{"formula": "a (10-14) grain boundary in Ru with S for its roomy atom and S for its tight atom", "xc": "r2SCAN", "grain boundary segregation energy per defect [eV]": -2.24, "specific grain-boundary energy [J m-2]": -0.744, "GB excess volume [angstrom]": 1.16, "specific resistance [fΩ m²]": 0.9945}